{"compound": "GeSn₈C", "space_group": "No. 160", "system": "P = 1.5 GPa", "method": "BEEF-vdW", "density of states within about 0.2 eV of the Fermi level [states/eV per atom]": 0.220}
{"compound": "HfMnCoRh", "space_group": "No. 216", "system": "-0.5% uniaxial deformation along [001]", "method": "MACE-MPA-0 (machine-learned potential)", "energy relative to the unstrained cell [meV/atom]": 0.106, "uniaxial stress, positive in tension [GPa]": -0.457}